Computed values

Q: What does rev-vdW-DF2 with spin-orbit coupling give for parallel bilayer GaSe with AbbA BccB stacking (P_⊥ = 8 GPa, sites bottom → top, anions uppercase) (remark: not checked against measurements)?
A: The highest valence-band energy minus the top-side vacuum energy, at 0.18 of the way from the Γ point to the K point is -5.294 eV, the VBM weight on layer 1 from the bottom is 49 %, the VBM weight on layer 2 from the bottom is 51 %, the energy of the conduction band bottom at the zone centre with the top-side vacuum level set to zero is -4.331 eV, the layer 1 contribution to the CBM (layers counted from the bottom) is 46 % and the layer 2 contribution to the CBM (layers counted from the bottom) is 54 %.